Relaxed structures from a DFT study of Rh(C2H4)2(acac) adsorbed on Rh(111) precovered with 1.3 acac per nm²

They can include metastable forms and reference structures, such as a clean host or a free molecule. Learned potentials proposed many of the starting structures, and made any amorphous part.

A slab (C19H29O6Rh101), relaxed in rev-vdW-DF2 with the first 50 atoms held:
155
Lattice="13.4753 0 0 -6.7377 11.67 0 0 0 25" pbc="T T F"
Rh 0 1.556 6
Rh 2.695 1.556 6
Rh 5.39 1.556 6
Rh 8.085 1.556 6
Rh 10.78 1.556 6
Rh -1.347 3.89 6
Rh 1.348 3.89 6
Rh 4.043 3.89 6
Rh 6.738 3.89 6
Rh 9.433 3.89 6
Rh -2.695 6.224 6
Rh 0 6.224 6
Rh 2.695 6.224 6
Rh 5.39 6.224 6
Rh 8.085 6.224 6
Rh -4.043 8.558 6
Rh -1.347 8.558 6
Rh 1.348 8.558 6
Rh 4.043 8.558 6
Rh 6.738 8.558 6
Rh -5.39 10.892 6
Rh -2.695 10.892 6
Rh 0 10.892 6
Rh 2.695 10.892 6
Rh 5.39 10.892 6
Rh 1.348 0.778 8.2
Rh 4.043 0.778 8.2
Rh 6.738 0.778 8.2
Rh 9.433 0.778 8.2
Rh 12.128 0.778 8.2
Rh 0 3.112 8.2
Rh 2.695 3.112 8.2
Rh 5.39 3.112 8.2
Rh 8.085 3.112 8.2
Rh 10.78 3.112 8.2
Rh -1.347 5.446 8.2
Rh 1.348 5.446 8.2
Rh 4.043 5.446 8.2
Rh 6.738 5.446 8.2
Rh 9.433 5.446 8.2
Rh -2.695 7.78 8.2
Rh 0 7.78 8.2
Rh 2.695 7.78 8.2
Rh 5.39 7.78 8.2
Rh 8.085 7.78 8.2
Rh -4.043 10.114 8.2
Rh -1.347 10.114 8.2
Rh 1.348 10.114 8.2
Rh 4.043 10.114 8.2
Rh 6.738 10.114 8.2
Rh -1.347 2.334 10.34
Rh -4.039 11.667 10.342
Rh 6.739 11.664 10.342
Rh 5.401 0.013 10.356
Rh 8.078 0.005 10.369
Rh 10.773 0 10.35
Rh 1.382 2.323 10.399
Rh 4.059 2.337 10.354
Rh 9.422 2.339 10.403
Rh 6.763 2.357 10.412
Rh -0.017 4.661 10.4
Rh 2.687 4.663 10.363
Rh 5.399 4.669 10.359
Rh 8.097 4.665 10.36
Rh 10.775 4.671 10.369
Rh -1.362 7.007 10.364
Rh 1.314 6.986 10.388
Rh 4.036 7.009 10.368
Rh 6.735 6.997 10.361
Rh 9.425 6.987 10.394
Rh 2.701 9.319 10.377
Rh 5.391 9.317 10.362
Rh 8.06 9.317 10.378
Rh -2.702 9.352 10.379
Rh 0.001 9.358 10.38
Rh 0.014 1.514 12.511
Rh 10.795 1.509 12.51
Rh -1.318 3.811 12.526
Rh 4.032 3.892 12.508
Rh 2.688 6.209 12.519
Rh 8.116 6.199 12.524
Rh 1.336 8.544 12.516
Rh -4.06 8.558 12.509
Rh -1.343 8.588 12.502
Rh -5.423 10.874 12.507
Rh -2.761 10.859 12.537
Rh 2.702 10.873 12.495
Rh 5.388 10.901 12.495
Rh 2.715 1.525 12.599
Rh 5.394 1.59 12.561
Rh 8.085 1.551 12.6
Rh 1.371 3.867 12.571
Rh 6.76 3.922 12.597
Rh 0.003 6.21 12.608
Rh 5.35 6.213 12.566
Rh 4.025 8.545 12.595
Rh 9.504 3.883 12.663
Rh -2.686 6.275 12.675
Rh 6.725 8.557 12.688
Rh -0.008 10.888 12.699
O 3.699 0.415 14.268
O 7.21 5.42 14.294
C 4.992 0.888 14.492
O -1.89 3.418 14.504
C 6.144 6.279 14.513
O 7.955 1.093 14.595
C 10.371 4.091 14.632
C 6.602 7.696 14.65
O 4.401 8.682 14.623
C -0.784 11.424 14.639
H 0.018 1.45 14.748
C -3.039 5.561 14.681
O -0.589 6.045 14.661
C -1.9 6.437 14.712
C 5.695 8.793 14.834
C 0.633 11.589 14.786
H 2.164 5.595 14.992
H -1.312 8.486 15.008
H 9.519 6.006 15.081
H 7.593 7.811 15.113
H -1.221 10.533 15.107
H 2.459 10.48 15.158
H 5.628 10.911 15.236
H 4.297 2.747 15.312
Rh -0.067 4.113 15.257
H 4.829 4.769 15.306
H -3.05 8.182 15.331
C -2.038 7.763 15.422
H 1.61 1.94 15.54
C 5.043 1.974 15.544
C 0.527 2.078 15.505
H 6.041 2.43 15.588
H 9.438 2.371 15.553
C 5.182 5.774 15.562
H 0.968 9.593 15.589
C 6.126 10.006 15.622
H 7.215 10.155 15.597
C 1.442 10.584 15.572
C 9.498 3.456 15.693
H 8.484 3.876 15.666
C 1.886 4.821 15.719
H 4.324 6.451 15.657
H 2.607 4.006 15.815
H 4.8 1.537 16.532
H 5.708 5.721 16.535
H -1.795 7.622 16.491
C -0.211 2.501 16.623
H 1.541 10.953 16.609
H -1.273 2.252 16.699
H 9.943 3.671 16.684
H 5.804 9.87 16.67
C 1.01 5.13 16.773
H 0.578 6.133 16.838
H 0.289 2.696 17.573
H 1.052 4.583 17.717

A slab (C19H29O6Rh101), relaxed in rev-vdW-DF2 with the first 50 atoms held:
155
Lattice="13.4753 0 0 -6.7377 11.67 0 0 0 25" pbc="T T F"
Rh 0 1.556 6
Rh 2.695 1.556 6
Rh 5.39 1.556 6
Rh 8.085 1.556 6
Rh 10.78 1.556 6
Rh -1.347 3.89 6
Rh 1.348 3.89 6
Rh 4.043 3.89 6
Rh 6.738 3.89 6
Rh 9.433 3.89 6
Rh -2.695 6.224 6
Rh 0 6.224 6
Rh 2.695 6.224 6
Rh 5.39 6.224 6
Rh 8.085 6.224 6
Rh -4.043 8.558 6
Rh -1.347 8.558 6
Rh 1.348 8.558 6
Rh 4.043 8.558 6
Rh 6.738 8.558 6
Rh -5.39 10.892 6
Rh -2.695 10.892 6
Rh 0 10.892 6
Rh 2.695 10.892 6
Rh 5.39 10.892 6
Rh 1.348 0.778 8.2
Rh 4.043 0.778 8.2
Rh 6.738 0.778 8.2
Rh 9.433 0.778 8.2
Rh 12.128 0.778 8.2
Rh 0 3.112 8.2
Rh 2.695 3.112 8.2
Rh 5.39 3.112 8.2
Rh 8.085 3.112 8.2
Rh 10.78 3.112 8.2
Rh -1.347 5.446 8.2
Rh 1.348 5.446 8.2
Rh 4.043 5.446 8.2
Rh 6.738 5.446 8.2
Rh 9.433 5.446 8.2
Rh -2.695 7.78 8.2
Rh 0 7.78 8.2
Rh 2.695 7.78 8.2
Rh 5.39 7.78 8.2
Rh 8.085 7.78 8.2
Rh -4.043 10.114 8.2
Rh -1.347 10.114 8.2
Rh 1.348 10.114 8.2
Rh 4.043 10.114 8.2
Rh 6.738 10.114 8.2
Rh 2.695 0 10.335
Rh 12.125 2.333 10.344
Rh 5.382 9.327 10.344
Rh 5.404 0.007 10.352
Rh 8.088 0.001 10.37
Rh 1.376 2.319 10.402
Rh 4.059 2.34 10.351
Rh 6.765 2.335 10.367
Rh 9.424 2.34 10.407
Rh -0.021 4.657 10.4
Rh 2.685 4.657 10.362
Rh 5.405 4.68 10.37
Rh 8.097 4.684 10.391
Rh 10.769 4.674 10.37
Rh -1.361 7.006 10.368
Rh 1.315 6.983 10.389
Rh 4.042 6.989 10.351
Rh 6.736 6.996 10.358
Rh 9.425 6.987 10.399
Rh 2.699 9.317 10.367
Rh 8.068 9.319 10.361
Rh -2.697 9.352 10.376
Rh 0.001 9.355 10.38
Rh 4.052 11.666 10.387
Rh 6.718 11.662 10.369
Rh 0.016 1.538 12.529
Rh 10.784 1.526 12.516
Rh -1.337 3.821 12.528
Rh 4.042 3.906 12.515
Rh 6.741 3.876 12.519
Rh 2.694 6.207 12.518
Rh 1.342 8.541 12.523
Rh 3.991 8.539 12.528
Rh -4.045 8.567 12.505
Rh -1.343 8.589 12.504
Rh -5.391 10.899 12.481
Rh -2.752 10.865 12.53
Rh 2.697 10.867 12.502
Rh 2.726 1.54 12.594
Rh 5.399 1.582 12.552
Rh 8.076 1.559 12.597
Rh 1.369 3.867 12.568
Rh 0.005 6.208 12.6
Rh 5.387 6.188 12.624
Rh 8.051 6.237 12.601
Rh 6.743 8.619 12.581
Rh 5.388 10.883 12.616
Rh 9.462 3.904 12.674
Rh -2.695 6.275 12.677
Rh -0.003 10.889 12.703
O 3.691 0.423 14.266
C 5.663 8.004 14.397
C 4.986 0.895 14.485
O 11.512 3.395 14.494
O 7.945 1.107 14.594
C 10.328 4.118 14.636
O 7.425 6.336 14.578
C 6.115 6.615 14.646
H 4.566 8.159 14.566
C 6.41 9.25 14.649
O 5.729 10.395 14.583
C -0.791 11.43 14.639
H -0.087 1.304 14.696
C -3.028 5.584 14.692
O -0.564 5.983 14.651
C -1.86 6.417 14.716
C 0.626 11.602 14.791
H 2.165 5.468 14.966
H -1.2 8.447 14.988
H 9.55 6.061 15.098
H -1.226 10.539 15.108
Rh -0.087 4.017 15.2
H 2.467 10.554 15.21
H 4.365 2.81 15.252
H -2.945 8.201 15.34
H -5.182 10.098 15.26
H 1.535 1.795 15.44
C 0.455 1.953 15.415
C -1.945 7.752 15.416
C 5.047 1.992 15.524
H 6.071 2.383 15.605
H 9.306 2.445 15.558
H 5.551 4.746 15.557
H 8.147 8.326 15.553
C 7.613 9.284 15.559
H 0.99 9.611 15.594
C 1.436 10.615 15.598
C 9.431 3.523 15.701
H 8.444 4.008 15.683
C 1.879 4.681 15.677
C 5.369 5.819 15.693
H 4.288 6.012 15.661
H 2.592 3.858 15.757
H 4.738 1.584 16.506
C -0.26 2.39 16.544
H -1.69 7.611 16.483
H 12.15 2.161 16.629
H 7.262 9.499 16.585
H 1.494 10.98 16.639
H 9.892 3.709 16.69
C 1.005 4.982 16.739
H 5.747 6.112 16.691
H 0.588 5.989 16.825
H 0.256 2.562 17.491
H 1.043 4.418 17.672

A slab (C19H29O6Rh101), relaxed in rev-vdW-DF2 with the first 50 atoms held:
155
Lattice="13.4753 0 0 -6.7377 11.67 0 0 0 25" pbc="T T F"
Rh 0 1.556 6
Rh 2.695 1.556 6
Rh 5.39 1.556 6
Rh 8.085 1.556 6
Rh 10.78 1.556 6
Rh -1.347 3.89 6
Rh 1.348 3.89 6
Rh 4.043 3.89 6
Rh 6.738 3.89 6
Rh 9.433 3.89 6
Rh -2.695 6.224 6
Rh 0 6.224 6
Rh 2.695 6.224 6
Rh 5.39 6.224 6
Rh 8.085 6.224 6
Rh -4.043 8.558 6
Rh -1.347 8.558 6
Rh 1.348 8.558 6
Rh 4.043 8.558 6
Rh 6.738 8.558 6
Rh -5.39 10.892 6
Rh -2.695 10.892 6
Rh 0 10.892 6
Rh 2.695 10.892 6
Rh 5.39 10.892 6
Rh 1.348 0.778 8.2
Rh 4.043 0.778 8.2
Rh 6.738 0.778 8.2
Rh 9.433 0.778 8.2
Rh 12.128 0.778 8.2
Rh 0 3.112 8.2
Rh 2.695 3.112 8.2
Rh 5.39 3.112 8.2
Rh 8.085 3.112 8.2
Rh 10.78 3.112 8.2
Rh -1.347 5.446 8.2
Rh 1.348 5.446 8.2
Rh 4.043 5.446 8.2
Rh 6.738 5.446 8.2
Rh 9.433 5.446 8.2
Rh -2.695 7.78 8.2
Rh 0 7.78 8.2
Rh 2.695 7.78 8.2
Rh 5.39 7.78 8.2
Rh 8.085 7.78 8.2
Rh -4.043 10.114 8.2
Rh -1.347 10.114 8.2
Rh 1.348 10.114 8.2
Rh 4.043 10.114 8.2
Rh 6.738 10.114 8.2
Rh 4.053 2.332 10.346
Rh 12.125 2.325 10.339
Rh -2.702 9.329 10.347
Rh -6.731 11.661 10.35
Rh 5.395 0.005 10.361
Rh 1.377 2.32 10.393
Rh 9.407 2.33 10.405
Rh 6.735 2.355 10.425
Rh -0.026 4.661 10.393
Rh 2.68 4.67 10.355
Rh 5.39 4.679 10.351
Rh 8.092 4.668 10.35
Rh 10.772 4.668 10.362
Rh -1.368 7.001 10.372
Rh 1.307 6.987 10.389
Rh 4.031 7.016 10.363
Rh 6.737 7.002 10.36
Rh 9.427 6.989 10.402
Rh -0.003 9.347 10.371
Rh 2.7 9.321 10.381
Rh 5.395 9.319 10.367
Rh 8.064 9.317 10.387
Rh -4.031 11.654 10.367
Rh 1.331 11.666 10.378
Rh 4.033 11.668 10.361
Rh 0.035 1.513 12.516
Rh 10.787 1.504 12.519
Rh 5.379 1.667 12.527
Rh -1.317 3.805 12.509
Rh 4.016 3.932 12.495
Rh 2.682 6.222 12.511
Rh 8.124 6.211 12.518
Rh -4.039 8.58 12.52
Rh -1.346 8.574 12.499
Rh 1.331 8.552 12.52
Rh -5.392 10.88 12.521
Rh 2.702 10.879 12.51
Rh 5.4 10.902 12.504
Rh 2.727 1.57 12.584
Rh 8.058 1.556 12.594
Rh 1.356 3.883 12.56
Rh 9.498 3.872 12.63
Rh 6.769 3.95 12.587
Rh -0.006 6.205 12.615
Rh 5.353 6.226 12.552
Rh 4.025 8.551 12.592
Rh -2.705 10.881 12.611
Rh -2.691 6.261 12.696
Rh 6.729 8.559 12.71
Rh -0.01 10.869 12.683
O 4.25 1.333 14.288
O 7.217 5.386 14.267
O 7.307 1.305 14.516
O 11.555 3.307 14.463
C 6.132 6.224 14.496
C 10.339 3.979 14.6
O 4.369 8.623 14.626
C -2.343 11.668 14.562
C 7.072 0.011 14.711
C -3.063 5.443 14.677
O -0.604 5.927 14.669
C -1.916 6.311 14.733
C 6.574 7.645 14.66
C -0.987 11.086 14.667
H 0.154 1.305 14.751
C 5.659 8.733 14.856
H 2.077 5.544 14.954
H 2.404 11.134 15.043
H 9.5 5.886 15.089
H 7.56 7.761 15.134
Rh -0.092 3.98 15.236
H -1.32 8.32 15.152
H -1.017 10.113 15.158
H -4.376 11.435 15.24
H 4.904 4.629 15.267
H 5.608 10.849 15.268
H 9.381 2.232 15.434
H -3.071 8.014 15.409
C 0.545 1.975 15.542
C 5.18 5.663 15.527
C -2.062 7.593 15.511
H 1.245 9.857 15.511
C 1.409 10.943 15.487
C 9.45 3.31 15.626
H 8.436 3.731 15.607
H 2.626 3.917 15.627
C 1.872 4.709 15.636
H 4.276 6.28 15.603
C -3.36 11.176 15.572
H 1.627 1.917 15.677
C 6.071 9.933 15.671
H -3.301 10.089 15.71
H 7.161 10.061 15.7
H 12.108 2.06 16.549
H 5.686 5.647 16.513
H 1.429 11.331 16.522
H -3.172 11.667 16.545
C -0.316 2.36 16.584
H 9.886 3.472 16.631
H -1.855 7.392 16.579
H 5.696 9.796 16.701
C 1.047 4.915 16.756
H 0.597 5.898 16.923
H 0.071 2.582 17.58
H 1.163 4.302 17.651

A slab (C19H29O6Rh101), relaxed in rev-vdW-DF2 with the first 50 atoms held:
155
Lattice="13.4753 0 0 -6.7377 11.67 0 0 0 32.5" pbc="T T F"
Rh 0 1.556 6
Rh 2.695 1.556 6
Rh 5.39 1.556 6
Rh 8.085 1.556 6
Rh 10.78 1.556 6
Rh -1.347 3.89 6
Rh 1.348 3.89 6
Rh 4.043 3.89 6
Rh 6.738 3.89 6
Rh 9.433 3.89 6
Rh -2.695 6.224 6
Rh 0 6.224 6
Rh 2.695 6.224 6
Rh 5.39 6.224 6
Rh 8.085 6.224 6
Rh -4.043 8.558 6
Rh -1.347 8.558 6
Rh 1.348 8.558 6
Rh 4.043 8.558 6
Rh 6.738 8.558 6
Rh -5.39 10.892 6
Rh -2.695 10.892 6
Rh 0 10.892 6
Rh 2.695 10.892 6
Rh 5.39 10.892 6
Rh 1.348 0.778 8.2
Rh 4.043 0.778 8.2
Rh 6.738 0.778 8.2
Rh 9.433 0.778 8.2
Rh 12.128 0.778 8.2
Rh 0 3.112 8.2
Rh 2.695 3.112 8.2
Rh 5.39 3.112 8.2
Rh 8.085 3.112 8.2
Rh 10.78 3.112 8.2
Rh -1.347 5.446 8.2
Rh 1.348 5.446 8.2
Rh 4.043 5.446 8.2
Rh 6.738 5.446 8.2
Rh 9.433 5.446 8.2
Rh -2.695 7.78 8.2
Rh 0 7.78 8.2
Rh 2.695 7.78 8.2
Rh 5.39 7.78 8.2
Rh 8.085 7.78 8.2
Rh -4.043 10.114 8.2
Rh -1.347 10.114 8.2
Rh 1.348 10.114 8.2
Rh 4.043 10.114 8.2
Rh 6.738 10.114 8.2
Rh -1.354 6.996 10.348
Rh -4.043 11.666 10.35
Rh 8.084 0.003 10.356
Rh 10.789 0.01 10.39
Rh 1.342 2.333 10.352
Rh 4.044 2.338 10.35
Rh 6.742 2.339 10.352
Rh 9.436 2.34 10.371
Rh 12.11 2.319 10.367
Rh -0.005 4.662 10.354
Rh 2.693 4.674 10.355
Rh 5.401 4.676 10.357
Rh 8.108 4.667 10.422
Rh 10.782 4.66 10.358
Rh 1.317 6.989 10.399
Rh 4.042 7.004 10.356
Rh 6.751 7.003 10.379
Rh 9.429 6.975 10.397
Rh -2.7 9.328 10.355
Rh -0.002 9.338 10.353
Rh 2.702 9.338 10.355
Rh 5.413 9.32 10.391
Rh 8.088 9.326 10.358
Rh -6.722 11.653 10.39
Rh -1.376 11.657 10.399
Rh 8.057 1.543 12.515
Rh 0.011 1.577 12.515
Rh 2.706 1.613 12.513
Rh 5.39 1.577 12.526
Rh -1.315 3.876 12.544
Rh 1.372 3.897 12.516
Rh 4.05 3.904 12.528
Rh 6.717 3.88 12.527
Rh 2.686 6.23 12.529
Rh 5.356 6.218 12.519
Rh -2.668 6.295 12.535
Rh -4.03 8.568 12.535
Rh -1.314 8.604 12.507
Rh 1.361 8.579 12.531
Rh 4.033 8.561 12.529
Rh -0.002 10.899 12.53
Rh 2.684 10.879 12.527
Rh 5.395 10.886 12.524
Rh 10.787 1.544 12.603
Rh -0.01 6.237 12.612
Rh 8.091 6.225 12.585
Rh -2.712 10.918 12.607
Rh -5.387 10.973 12.558
Rh 9.448 3.878 12.692
Rh 6.742 8.565 12.725
O -1.466 5.917 14.262
O -4.18 10.588 14.26
C -1.682 4.563 14.493
C -4.371 9.231 14.495
O 10.52 1.864 14.608
C 10.334 4.272 14.633
O 7.887 6.515 14.612
C 7.65 8.914 14.664
C 9.798 2.952 14.811
C 7.141 7.584 14.836
H 9.738 5.093 15.056
H 7.064 9.721 15.126
H 7.95 1.909 15.212
H 0.312 4.205 15.243
H 5.32 6.492 15.219
H -2.356 8.904 15.208
C -0.729 3.966 15.506
C -3.391 8.661 15.496
C 8.529 2.762 15.605
H -0.853 2.876 15.559
H 7.905 3.666 15.6
C 5.886 7.343 15.635
H -3.495 7.571 15.567
H 5.237 8.228 15.667
H -0.944 4.401 16.5
H -3.588 9.109 16.488
H 8.807 2.52 16.646
H 6.177 7.071 16.666
H 3.821 5.003 18.066
H 2.766 3.165 18.514
C 4.137 5.52 18.975
H 3.888 6.585 19.012
H 5.695 4.092 19.475
C 2.578 3.05 19.584
C 5.184 5.014 19.76
H 1.527 2.931 19.859
H 4.574 2.321 20.044
C 3.587 2.575 20.436
H 5.759 5.682 20.408
Rh 3.338 4.656 20.736
H 3.325 2.094 21.382
O 3.556 6.515 21.552
O 1.97 4.119 22.153
H 2.796 9.035 22.195
C 2.913 6.937 22.578
C 3.214 8.364 22.961
H 4.301 8.523 22.971
C 1.562 4.887 23.096
C 1.979 6.206 23.331
H -0.366 4.02 23.418
H 2.791 8.634 23.935
C 0.533 4.264 24.005
H 1.527 6.718 24.178
H 0.922 3.316 24.405
H 0.252 4.923 24.834
